Calculated properties

formula	space group	system	method	remark	result	measured
Pt2SSe3	Cm	two-dimensional structure, 1-layer	r2SCAN+D3(BJ)	-	mean nearest-neighbour (NN) spacing 2.451 Å; height difference Δz between the highest and lowest atoms 2.723 Å; cell length a 3.645 Å; b-axis length 6.313 Å	-
Pb2SeTe (001) surface	P-1	7.3 Å slab	PBEsol	-	electron affinity χ 3.88 eV	-
KMgSb	P63mc	(10-10) surface, 4.2 Å film	PBE+D3(BJ)	doubtful: it includes the strain energy of another functional's geometry	E_surf 0.49 J/m^2	-
zinc-blende gallium nitride (110) surface	-	7.9 Å slab	LDA	-	valence band maximum below the vacuum level 6.02 eV	GaN (P63mc): ionisation energy 7.5 eV (p-type; sum of electron affinity and band gap)